DFT results

When LaGaO2 (lanthanum gallium oxide) in R-3m, no. 166 is calculated with r2SCAN, the magnetic moment per atom is 0.00 μB/atom.

When ZrB8 in P-1 is calculated with r2SCAN, the magnetic moment per atom is 0.00 μB/atom.

We ran r2SCAN+U on Mg2TiO3 (magnesium titanium oxide) in P-3m1, no. 164 and found that its magnetic moment per atom is 0.00 μB/atom.

When LaAgMgSe3 in C2/m is calculated with r2SCAN, the magnetic moment per atom is 0.00 μB/atom.

We ran HSE06 on LiMn2F9 (lithium manganese fluoride) in P321, no. 150 and found that its magnetic moment per atom is 0.00 μB/atom.

We ran r2SCAN on La5Ta2O12 (lanthanum tantalum oxide) in C2/m, no. 12 and found that its magnetic moment per atom is 0.00 μB/atom.

When ScVO4 (scandium orthovanadate) in P2/c, no. 13 is calculated with r2SCAN, the magnetic moment per atom is 0.00 μB/atom.

We ran r2SCAN on CuTi2N3 in R-3m and found that its magnetic moment per atom is 0.00 μB/atom.

We ran r2SCAN+rVV10 on VMnSe3F in Cm, no. 8 and found that its magnetic moment per atom is 0.83 μB/atom.

When TaO5N in C2/c, no. 15 is calculated with r2SCAN+rVV10, the magnetic moment per atom is 0.00 μB/atom.

When InThMo2N5 (indium thorium molybdenum nitride) in P3, no. 143 is calculated with r2SCAN, the magnetic moment per atom is 0.00 μB/atom.

When IrTeO6 in R-3 is calculated with r2SCAN, the magnetic moment per atom is 0.00 μB/atom.

When Ti6Ni3La4Ca8N18 in I4/mmm, no. 139 is calculated with r2SCAN (remark: the magnetic order is undecided), the magnetic moment per atom is 0.06 μB/atom.

When K2Ba2GaGe2 in P-3m1 is calculated with r2SCAN, the magnetic moment per atom is 0.00 μB/atom.

When ZnCu2As2S3 in Amm2, no. 38 is calculated with r2SCAN, the magnetic moment per atom is 0.00 μB/atom.

We ran r2SCAN on ScCoPdIn intermetallic in F-43m, no. 216 and found that its magnetic moment per atom is 0.00 μB/atom.

When Ni2ZrO5 (nickel zirconium oxide) in Pnnm, no. 58 is calculated with r2SCAN+U, the magnetic moment per atom is 0.00 μB/atom.

We ran r2SCAN on FeNi2Si3 (iron nickel silicide) in Pnma, no. 62 and found that its magnetic moment per atom is 0.00 μB/atom.

When PtNi2ScLa2C4 in P2_1/c, no. 14 is calculated with r2SCAN, the magnetic moment per atom is 0.00 μB/atom.

We ran PBEsol on SrCo2P2 in I4/mmm (remark: the magnetic order is undecided) and found that its magnetic moment per atom is 0.00 μB/atom.

When NiPtS2 (nickel platinum sulfide) in P4_2/m, no. 84 is calculated with r2SCAN+rVV10, the magnetic moment per atom is 0.00 μB/atom.

When PdZrF8 (palladium zirconium fluoride) in Pmn2_1, no. 31 is calculated with r2SCAN+rVV10, the magnetic moment per atom is 0.00 μB/atom.

We ran r2SCAN on CsBaAs (cesium barium arsenide) in F-43m, no. 216 and found that its magnetic moment per atom is 0.00 μB/atom.

When TiMo4Ga2 intermetallic in P2/c, no. 13 is calculated with r2SCAN, the magnetic moment per atom is 0.00 μB/atom.